DFT results

Co1 Ge2 Ni1 Si2 (space group R3̄m) was studied in PBEsol, where its lattice parameter a equals 3.864 Å, its cell parameter along the c axis equals 19.10 Å, its crystal density equals 6.438 g/cc and its mean distance to the closest neighbouring atom equals 2.340 Å.

C2 Nb1 Ta1 (space group R3̄m) (+3% uniaxial strain along [11-20]) was studied in PBEsol, where its lattice parameter a equals 3.154 Å, its cell parameter along the c axis equals 15.28 Å, its crystal density equals 11.08 g/cc, its mean distance to the closest neighbouring atom equals 2.211 Å, its shortest Nb–neighbor distance in the first coordination shell equals 2.225 Å and its largest Nb–ligand distance in the first coordination shell equals 2.255 Å.